Computed values

crystal, theory, remark, log10 of the forward rate constant in s⁻¹ (200 °C), log10 of the forward rate constant in s⁻¹ (300 °C), log10 of the forward rate constant in s⁻¹ (400 °C), "log10 of the backward rate constant in s⁻¹ (300 °C, per site at unit coverages)"
the reaction CH3NCHO* → CH3NCO* + H* on Cu(111), harmonic transition-state theory on r2SCAN+rVV10//rev-vdW-DF2, the same calculation in rev-vdW-DF2 missed its lab check on barriers, 0.8, 3.0, 4.5, 8.6